Computed values

Crystal & Space group & System & Method & Remark & Result \\
\hline
(1 1 0) zinc blende SiGe surface & - & H-terminated 15.7 Å slab & DFT (LDA) & doubtful: it includes the strain energy of another functional's geometry & surface energy relative to the bulk and H2 molecules 0.106 J/m² \\
PdPt₃Ge₂Si₂ & Pm & - & MACE-MPA-0 (machine-learned potential) & - & bulk modulus 155 GPa \\
ruthenium dioxide (RuO₂) & - & thin film exposing the (100) face, t ≈ 11 Å, outermost O atoms replaced with S & DFT-PBEsol & - & mean distance to the nearest neighbour 1.961 Å; height between the outermost atoms 12.24 Å; distance from a replaced site to the nearest atom of the rest of the film 2.255 Å \\
indium gallium aluminum antimonide InGa₂Al₂Sb₅ & Cm & neutral In_{Al} defect (site 1 of 2), vs. pure elements, 30 atoms/cell & PBEsol+D3(BJ) & doubtful: it includes the strain energy of another functional's geometry & formation energy -0.1 eV \\